Calculated properties

gaseous Hf(SiMe3)Cl3⁻, doublet, anion of: trichloro(trimethylsilyl)hafnium; ωB97X-D3(BJ); d(Hf–Si) 2.698 angstrom; shortest centre–ligand Hf–Cl bond distance 2.412 angstrom; center-to-ligand d<sub>max</sub>(Hf–Cl) 2.421 angstrom; minimum bond angle θ(Cl–Hf–Cl) 105 degrees; maximum bond angle θ(Cl-Hf-Cl) 136 degrees; narrowest Cl–Hf–Si angle 92 degrees
BCl<sub>3</sub> on non-crystalline Si<sub>3</sub>N<sub>4</sub> with surface densities of 4.3 NH<sub>2</sub> and 4.3 NH per nm², molecular adsorption, coverage 0.86 nm⁻²; HSE06-D3//r²SCAN+rVV10 (remark: not checked against measurements; one small patch, and a learned potential made the glass; the surface is metastable, as it has a lower form); adsorption energy, defined as E(adsorbate/surface) − E(surface) − E(free adsorbate) -1.96 eV
amorphous Ga2O3, O vacancy (charge +1; the missing O was bonded to 3 Ga; nearest metals Ga at 1.6 Å, Ga at 2.8 Å, Ga at 2.9 Å, Ga at 3.2 Å and Ga at 3.3 Å); DFT (r2SCAN) (remark: not checked against measurements; a learned potential made the glass; this form is never the stable one in HSE06); rms EPR linewidth ΔB<sub>rms</sub> (whole pattern, In, Ga and H hyperfine structure) 208.1 mT; rms EPR linewidth ΔB<sub>rms</sub> (whole pattern, In, Ga and H hyperfine structure, top-contributing nucleus left out) 7.0 mT; spin-density participation ratio normalised to a cell of about 180 atoms 0.018
amorphous SiO2 with 4.1 Si-CH3 per nm², band of the symmetric Si-C stretch of CH3 bonded to Si (mixed with the rock of CH3 bonded to Si; motion of the slab's own bonds; one mode per cell), cell area 1.5 nm²; r²SCAN+rVV10 (remark: not checked against measurements; one small patch, and a learned potential made the glass; less sure, as it couples to atoms that were held); IR intensity per cell with the field normal to the surface 2.0 km/mol
Mg and Zr co-doped wurtzite AlN (8.33% and 8.33% of cation sites, respectively), (0001)-oriented film at +3% biaxial strain, single Al<sub>40</sub>Mg<sub>4</sub>Zr<sub>4</sub>N<sub>48</sub> special quasirandom structure; DFT-LDA (remark: the same calculation in r2SCAN+rVV10 missed its lab check); ε∞ (E ⊥ c) 4.97; high-frequency dielectric constant parallel to the c axis 5.26
pyridine adsorbed on bare monoclinic HfO2(001), molecular adsorption, coverage 0.95 nm⁻²; ωB97M-V//r²SCAN+rVV10 (remark: the surface is metastable, as it has a lower form; a bond of the surface opens); adsorption energy, defined as E(adsorbate/surface) − E(surface) − E(free adsorbate) -2.18 eV
Mo(NH<sub>2</sub>)I<sub>2</sub>* dissociation to MoI<sub>2</sub>* + NH<sub>2</sub>* on β-Mo<sub>2</sub>N(001) (Mo/N termination); rev-vdW-DF2 (remark: this method missed its lab check; the program warned about an electronic state; the barrier may be far too high, as the path may not begin at the reactant's lowest pose); energy barrier for the surface reaction from the adsorbed initial state 0.87 eV
hydroxylated (-111) surface of monoclinic ZrO<sub>2</sub> with 4.5 bridging OH groups per nm², surface Zr atom (bonded to 7 O, and to N of the adsorbate; 1.2 Å below the adsorbate-free surface's top heavy atom) beside the adsorbed product of the step O-H* + SiH2(NEt2)2 → O-SiH2(NEt2)* + HNEt2, 0.75 nm⁻² coverage; PBEsol ΔSCF on r²SCAN+rVV10 geometries (remark: its lab check passed, but had no case like this; its calibration, in a metal, may not carry over; the product may have lower forms; less sure for a transition metal in a compound); Zr 3d5/2 XPS peak position on a binding-energy scale zeroed at the adsorbate-free surface's vacuum level and calibrated with one measured line 186.14 eV
amorphous In-Ga-Zn oxide (In:Ga:Zn = 5:1:3), O atom (bonded to 3 In and 1 Zn; 2.99 Å from the defect) at interstitial H (charge +1; as a hydroxyl; nearest metals Zn at 2.3 Å, Zn at 2.6 Å, In at 2.6 Å, In at 2.6 Å and Ga at 2.8 Å); HSE06 on r²SCAN geometries (remark: such values missed their lab check; a learned potential made the glass; the sign means little, as η is near 1); nuclear quadrupole coupling constant C_Q of ¹⁷O 1.74 MHz
product complex (PC) for the ligand exchange MoF<sub>5</sub>(g) + BH<sub>3</sub>(g) → MoHF<sub>4</sub>(g) + BH<sub>2</sub>F(g), S = 1/2; ωB97X-D3(BJ); entropy relative to the separated reactants at 298 K and 1 bar -146.3 J/(mol K); length of the extra fluorine-boron bond connecting the two reaction partners 1.57 angstrom; bond order (Mayer) of the additional F···B bonding interaction between the reactants 0.60; sum of Hirshfeld atomic charges Σq over the fragment from reactant 1 0.12 e; N<sub>α</sub> − N<sub>β</sub> on the first reactant fragment 0.98
Al<sub>4</sub>Ca intermetallic in I4/mmm, randomly distributed substitutional Ca on Al sites, 8% of Al sites, equivalent to 6.0 per 100 total lattice sites, no thermal vibrations, isotropic average; PBEsol + Kubo-Greenwood (remark: not checked against measurements; the lattice partly rebuilt itself on relaxing); ρ<sub>0</sub> 136 μΩ-cm; ρ<sub>res</sub>/c (c = defect concentration) 23 μΩ cm per % of sites
CH<sub>3</sub>CH<sub>2</sub>CH<sub>2</sub>CH<sub>3</sub>* → CH<sub>3</sub>CH<sub>2</sub>CH<sub>2</sub>CH<sub>2</sub>* + H* on Ru(0001); optB88-vdW//rev-vdW-DF2 (remark: not checked against measurements); reaction energy with each species adsorbed separately -0.06 eV
gaseous SiCl(NMe2)2, name: chlorobis(dimethylamido)silicon; PBE0-D3(BJ)//ωB97X-D3(BJ) (remark: not checked against measurements); IP_vert 7.20 eV; adiabatic ionization potential 5.87 eV; electron affinity at the fixed neutral geometry 0.56 eV; EA_ad 1.49 eV; VDE of the anion 2.19 eV
aqueous-phase ligand substitution step [Cu(H<sub>2</sub>O)<sub>6</sub>]²⁺ + CH<sub>5</sub>N ⇄ [Cu(CH<sub>5</sub>N)(H<sub>2</sub>O)<sub>5</sub>]²⁺ + H<sub>2</sub>O, ligand, in any protonation state: methylamine; ωB97M-V/C-PCM//B3LYP-D4 with no outer waters (remark: the same calculation in ωB97M-V/SMD missed its lab check); log10 of the association constant at 25 °C 8.2
aqueous conversion of [Cu(C2H3N3)(H2O)5]²⁺ (octahedral, doublet, ligand bound by 1 ring N, protonated at ring N) to [Cu(C2H3N3)(H2O)3]²⁺ (square planar, doublet, ligand bound by 1 ring N, protonated at ring N), balanced by liquid water; ligand, in any protonation state: 1,2,3-triazole; LC-ωPBE-D3(BJ)/SMD//B3LYP-D4 with no outer waters (remark: not checked against measurements); Gibbs energy change under standard-state conditions at 25 °C 18.1 kJ/mol
the aqueous half-reaction [MoOF2(OH)2]⁻ + H2O + H⁺ + e⁻ ⇌ [MoF2(OH)3(H2O)]⁻; r²SCAN-D4/SMD//B3LYP-D4 with 12 explicit outer waters (remark: the method's mean absolute error on like measurements is 0.30 V); E⁰ vs. standard hydrogen electrode -0.48 V